| Crystal | Space group | System | Theory | Remark | E_form [eV] |
|---|---|---|---|---|---|
| Ti3GeO8 | P2 | neutral Ti monovacancy (site 1 of 3), 24-atom supercell, referenced to the pure elements | r2SCAN+D3(BJ)-ATM | doubtful: it includes the strain energy of another functional's geometry | 16.25 |
| CaPt3B | P-31m | neutral Ar in an interstitial position, 30-atom supercell, referenced to the pure elements | rMS-RPBEl | doubtful: it includes the strain energy of another functional's geometry | 8.25 |
| V5P3 | P63/mcm | neutral V interstitial, 32-atom cell, P-rich | DFT-r2SCAN | - | 3.41 |
| Ga8PAs4Sb3 | Cm | neutral Ga monovacancy (site 5 of 8), 32-atom supercell, referenced to the pure elements | r2SCAN+D3(BJ) | doubtful | 2.64 |